Calculated properties

reaction AlCl3* → AlCl2* + Cl* on Al/Sc-terminated Al3Sc(111) precovered with 2.5 (MeCp) per nm², cell cross-section 2.03 nm^2 | rev-vdW-DF2 (remark: the saddle has no imaginary mode on a rigid slab; the surface itself rearranges; the layer rearranges into a higher form than its reference, and a lower one may exist; may include a further rebuilding of the surface) | Al–Cl distance in the transition state, breaking bond: 2.35 angstrom | total net Bader charge of the adsorbed species in the TS geometry: -1.12 e | E_ZPE(TS) − E_ZPE(IS): -0.01 eV
reaction SiH3N(CH3)2* → SiH2N(CH3)2* + H* on Si-terminated IrSi(011) (axes b < a < c) precovered with 3.8 N(CH3)2 per nm², cell cross-section 1.57 nm^2 | harmonic transition-state theory on RPBE//rev-vdW-DF2 (remark: the layer rearranges into a higher form than its reference, and a lower one may exist; it may split as it lands; may be too fast, as any rise to the separated fragments isn't counted; the reactant is unbound in this method, so this means little) | 200 °C forward rate constant, log10(k/s⁻¹): 9.6 | 300 °C forward rate constant, log10(k/s⁻¹): 10.1 | 400 °C forward rate constant, log10(k/s⁻¹): 10.5
an N vacancy near the interface of SiO2 on the polar faces of Al0.25Ga0.75N, 0.7 Å into the Al0.25Ga0.75N from interface 2, the N face, (000-1), of Al0.25Ga0.75N against SiO2, total charge +2, reaction: H in the N vacancy → the vacancy + H on a nearby anion | r²SCAN (remark: one path at one site in one model; may include a change elsewhere in the stack; not checked against measurements) | forward energy barrier: 1.63 eV
β-gallia (C2/m), pair made of a substitutional Sn impurity at the Ga site and a vacant Ga site, charge 0, spin 1, on the Ga site with 4 O at a mean 1.84 Å and the Ga site with 4 O at a mean 1.84 Å, about C2h symmetry, nucleus: Ga with 6 O at 1.92 to 2.08 Å, 1.98 Å from the atom with the most spin, mean of 4 alike | HSE06 (remark: the isotropic part lacks core polarization) | ⁶⁹Ga principal hyperfine coupling constant (smallest in magnitude): -41.4 MHz | ⁶⁹Ga principal hyperfine coupling constant (second largest in magnitude): -41.7 MHz | largest-magnitude principal value of the ⁶⁹Ga hyperfine tensor: -42.4 MHz
amorphous Ga-Zn oxide (Ga:Zn = 2:1), O atom (bonded to 2 Ga and 2 Zn; 2.87 Å from the defect) at an O vacancy (charge +2; the missing O was bonded to 3 Ga; nearest metals Ga at 2.3 Å, Ga at 2.4 Å, Ga at 2.7 Å, Zn at 2.9 Å and Ga at 3.1 Å) | HSE06 on r2SCAN geometries (remark: such values missed their lab check; a learned potential made the glass; includes a lasting rearrangement of the glass) | oxygen-17 quadrupolar coupling C_Q: 2.88 MHz
H_i defect in amorphous In-Mg oxide, cation ratio In:Mg = 5:1, local coordination 2 In, mean of 6 sites | HSE06 (remark: a learned potential made the glass; probably too shallow; leaves out levels buried in the valence band) | position of the filled H Kohn–Sham state relative to the CBM at charge -1: -1.67 eV
Si–Ge bond cleavage in Si(GeH3)(OH)2-GeH3 (a cluster model of SiGe) by HF2⁻ in aqueous solution, A-type (associative) path, +1 explicit H2O, 1 M etchant | LC-ωPBE-D3(BJ)/SMD//B3LYP-D4 (remark: this method missed its lab check; the change with temperature is unreliable; with so few waters the barrier may be far off; ωB97M-V's barriers for Ge and SiGe are far above those from measured etch rates) | log10(k_Eyring/s⁻¹) per bond at 80 °C with 1 mol/L etchant: 1.9
methanol adsorbed on clean GaSb(110), molecularly adsorbed at 0.63 per nm² | rev-vdW-DF2//r2SCAN+rVV10 (remark: the same calculation in r2SCAN+rVV10 missed its lab check) | electronic adsorption energy ΔE_ads, exothermic negative: -0.74 eV
monoclinic ZrO2 (P21/c), Hf on Zr's site next to Nb on Zr's site, charge -1, spin 1, about C1 symmetry, nucleus: Nb with 7 O at 2.11 to 2.28 Å, part of the defect and with the most spin | HSE06 (remark: transition-metal guests' couplings missed their lab check; much of the isotropic part may be the PAW potential's error; the PAW potential put a test molecule's isotropic part far off; the orbital term is left out, and may be large) | ⁹³Nb principal hyperfine coupling constant of smallest magnitude: -202 MHz | intermediate-magnitude principal value of the ⁹³Nb hyperfine tensor: -255 MHz | largest-magnitude principal value of the ⁹³Nb hyperfine tensor: -300 MHz | core contribution to the ⁹³Nb Fermi contact term: -43.2 MHz
Ge(100)-(2×1) fully covered by OH–Ge–Ge–H dimers, all oriented the same way within the row, etch step (*Ge)2(*GeH)Ge(OH) + HBr(g) → (*Ge)2(*GeH)GeBr + H2O(g) (HBr replacing OH), Ge site (starting bonds O 1.80, Ge 2.44, Ge 2.45, Ge 2.52 Å) whose 1.80 Å bond is broken, cell area 1.28 nm² | r2SCAN+rVV10 | zero-point energy correction to the reaction energy from separated reactants to separated products: 0.07 eV
α-cristobalite SiO2(101) slab bearing 4.9 single silanols (≡Si-OH) per square nanometer of surface, band of the Si-O stretch of OH bonded to Si (mixed with the motion of the slab's own bonds; bend of OH bonded to Si; the higher in wavenumber of 2 such; one mode per cell) at the reacting site before the step B-O-H* + Hf(NMe2)4 → B-O-Hf(NMe2)3* + HNMe2 (earlier: BCl3 binds at O-H and loses Cl as HCl, then H2O replaces the grafted group's Cl with OH, releasing HCl (twice)), supercell cross-section 1.6 nm² | rev-vdW-DF2 (remark: such values missed their lab check in r2SCAN+rVV10) | harmonic wavenumber: 985 1/cm
aqueous conversion of [Sr(C2H4NO2)(OH)(H2O)6] (distorted dodecahedral, singlet, ligand bound by 1 carboxyl O) to [Sr(C2H4NO2)(OH)(H2O)4] (octahedral, singlet, ligand bound by 1 carboxyl O), balanced by liquid water; ligand, in any protonation state: glycinate | LC-ωPBE-D3(BJ)/SMD//B3LYP-D4 with no outer waters (remark: not checked against measurements) | standard Gibbs energy change (ΔG°, 25 °C): -1.9 kJ mol⁻¹
first intermediate in the aqueous cleavage of the Si-N bond of Si(OH)2F-NHSiH3 (a cluster model of silicon nitride) by HF2⁻ with NH4⁺, 3 further explicit waters, etchant at 1 mol/L, its parts already together, associative path; at this point: adduct | B3LYP-D4/C-PCM | distance between the central Si and the leaving N: 1.756 angstrom
the aqueous cleavage of the Al-N bond of Al(OH)2(H2O)-NHAl(OH)2(H2O) (a cluster model of AlN) by acetic acid, 3 further explicit waters, etchant at 1 mol/L, a path on which the metal first binds the new group | LC-ωPBE-D3(BJ)/SMD//B3LYP-D4 (remark: this method missed its lab check; the change with temperature is unreliable; rough, as its top isn't a saddle; the metal has fewer neighbors than in many solids, so may react far more easily than its film; the metal may hold too few waters; ωB97M-V's barriers on metals are below measured ones; forms with a further bridge, which can be much lower, were left out) | log10(k_Eyring/s⁻¹) per bond at 80 °C with 1 mol/L etchant: 5.1
pristine platinum (111) surface, recoil ejection of Pt from the surface, one recoil event of 7.781 eV, momentum normal to the surface and toward the vacuum, outermost Pt held to the surface by 9 Pt–Pt bonds, 0.80 nm² cell at 0 K | r2SCAN molecular dynamics | m(Pt) within the atomic spheres at t = 21.26 fs: 0.20 μB | m(Pt) within the atomic spheres at t = 38.55 fs: 0.19 μB | m(Pt) within the atomic spheres at t = 61.22 fs: 0.38 μB | m(Pt) within the atomic spheres at t = 82.81 fs: 0.56 μB | m(Pt) within the atomic spheres at t = 114.23 fs: 0.72 μB | m(Pt) within the atomic spheres at t = 150.23 fs: 0.86 μB
the reaction Rh(EtCp)(chd)* → Rh(cyclo[CH2CHCHCHCHCH])(EtCp)* + H* on Rh(111) precovered with 7.6 CO per nm², 1.57 nm² cell, chd: 1,3-cyclohexadiene | rev-vdW-DF2 (remark: this method missed its lab check on clean surfaces' barriers; any barrier to entering the layer is left out) | E_a,app (from the gas-phase reactant): -1.39 eV
rutile TiO2 with 3 P for Ti and 1 Li for Ti in 16 formula units, lowest arrangement found, stress-free, space group P1 | r2SCAN+rVV10 (remark: not checked against measurements; the rutile cell can't hold a distortion that may lower it) | Li effective coordination number: 4.7 | maximum deviation of lithium from its ideal crystallographic position: 0.29 angstrom | avg. bond distance for P: 1.544 angstrom | shortest P bond length: 1.518 angstrom | P effective coordination number: 4 | maximum deviation of phosphorus from its ideal crystallographic position: 0.81 angstrom
atomic Cl adsorbed on Co/Si-terminated CoSi(100) precovered with 10.2 O per nm², 1.17 nm² cell | r2SCAN+rVV10//rev-vdW-DF2 (remark: the same calculation in rev-vdW-DF2 missed its lab check on clean surfaces; the surface itself rearranges; the energy of spin polarization is rev-vdW-DF2's; the layer rearranges into a lower form than its reference; may include a further rebuilding of the surface; the slab's lower magnetic state isn't used) | adsorbate binding energy (negative = attractive): -3.40 eV
P-4m2 InAlP2 doped with 1.4×10^21 cm^-3 Te on P sites (6.25% substitution), ordered alloy, periodic array of neutral dopants, at the undoped r2SCAN lattice, site symmetry mm2 | r²SCAN (remark: not checked against measurements) | average Te nearest-neighbor distance: 2.767 angstrom | shortest nearest-neighbour bond length at the tellurium atom: 2.686 angstrom | longest first-neighbour distance around the tellurium atom: 2.848 angstrom | distance of Te from the ideal lattice position: 0.04 angstrom | average nearest-neighbor distance of the replaced atom in the undoped crystal: 2.463 angstrom
bare GaAs(110) surface with no adsorbates, band of the antisymmetric C-H stretch of CH3 bonded to N (the higher in wavenumber of 2 such; 2 modes per cell) at the reacting site after the step SiMe3(NMe2) → SiMe3* + NMe2*, supercell cross-section 1.4 nm² | r2SCAN+rVV10 (remark: the product may have lower forms) | average length of the bonds undergoing the stretching vibration: 1.095 angstrom | axial component of the bond's Cartesian interatomic force constant: 28.9 eV/Å²
N/H anion-codoped Pca21 ZrO2, N on 3.12% and H on 3.12% of the anion sublattice, unclamped Zr32O60N2H2 supercell, homogeneous polarization inversion via centrosymmetric Pbcm, O shifting across the cation planes | r2SCAN+rVV10 | transition-state volume per cation: 33.25 Å³ | calculated band-gap energy (at the transition state): 3.9 eV
interstitial carbon near the 4H-SiC(11-20)/SiO2 interface, d = 0.7 Å into a-SiO2 (interface 2), coordination 1 C + 1 O for charge +2 and 1 O + 2 Si for charge -2 | HSE06 (remark: one site in one model; includes a wider rearrangement of the stack; the defect moves or rebonds away from this site; its depth differs with its charge; this method missed its lab check) | effective Hubbard correlation energy U of the defect at charge -1: 1.57 eV
the reactant complex of the gas-phase protolysis W((CH3)3CN)2(N(CH3)2)2 + N2H4 → W((CH3)3CN)2(N(CH3)2)(NH2NH) + HN(CH3)2, singlet | PW6B95-D3(BJ)//ωB97X-D3(BJ) (remark: not checked against measurements) | 298 K enthalpy referenced to the isolated reactants: -25.4 kJ mol⁻¹
niobium trialuminide (I4/mmm), substitutional In impurity at the Nb site | PBEsol on r2SCAN geometries (remark: not checked against measurements) | solution energy of In relative to bulk In and bulk Nb: 3.93 eV